Computed values

* pseudobrookite MgTi2O5, structure relaxed at the r²SCAN level: B3LYP calculated bandgap 4.7 eV; vs lab value: band gap = 3.4 eV (pseudobrookite)
* Pd3P2S8 (No. 164), lattice parameters and atomic positions from r2SCAN+rVV10: HSE06 hybrid DFT calculated bandgap 2.6 eV; vs lab value: optical gap = 2.2 eV (trigonal, approximate)